DFT results

Q: What does r2SCAN meta-GGA give for Mn2Fe8C in Cmmm?
A: The density ρ is 7.45 g cm⁻³, the energy relative to the most stable decomposition products is 80 meV atom⁻¹, the E_coh is 4.61 eV/atom and the density of states at the Fermi level is 0.77 per eV per atom.

Q: What does r2SCAN+U give for NiMn2F6 in P42/mnm?
A: The average volume per atom is 12.5 A^3/atom.

Q: What does r2SCAN+U give for FeAl3O6 in R3?
A: The pressure increase per kelvin at constant volume and 300 K from r2SCAN+U is 4.25 MPa/K.

Task: estimate the GGA-PBE result for Pt5Sn in Cmmm.
Answer: modulus of rigidity 41.1 GPa and Young's modulus (Y) 116 GPa

Q: What does r2SCAN+rVV10 give for CsFeO2 in Ima2?
A: The average volume per atom is 18.1 A^3/atom.

Q: What does r2SCAN+rVV10, harmonic give for bismuth orthoborate in R3m?
A: The r2SCAN frequency of the lowest optical mode at Γ (negative values denote imaginary frequencies) is 121 cm⁻¹, the r2SCAN frequency of the highest-lying Γ phonon before the LO-TO correction is 1221 cm⁻¹, the softest cell-doubling zone-boundary phonon in r2SCAN (imaginary frequencies given as negative) is -97 cm⁻¹, the frequency of the most unstable phonon mode from r2SCAN (negative, or 0 if all modes are stable) is -97 cm⁻¹ and the upper limit of the r2SCAN phonon spectrum is 1366 cm⁻¹.

Task: estimate the r2SCAN meta-GGA result for Pb2GaSbO6 in Fm-3m.
Answer: electronic part of the relative permittivity at the r²SCAN level 5.65

Q: What does r2SCAN+rVV10 give for AgRhP2Se6 in P-31c?
A: The density ρ is 5.37 g cm⁻³, the energy relative to the most stable decomposition products is 34 meV atom⁻¹ and the E_coh is 3.49 eV/atom.

Q: What does r2SCAN+rVV10 give for CuCoO3 in R-3?
A: The magnetization M is 0.00 μB per atom.

Q: What does HSE06 hybrid DFT give for olivine-type LiScGeO4?
A: The computed direct gap E_g^dir is 5.96 eV.

Task: estimate the GGA-PBE result for ScNbPt2Sn2 in I-42d.
Answer: formation enthalpy -0.84 eV/atom

Task: estimate the r2SCAN meta-GGA result for KRhF4 in Cmcm.
Answer: energy cost of F2 loss 4.87 eV per molecule and weight fraction released as F2 in the first step 17.4 %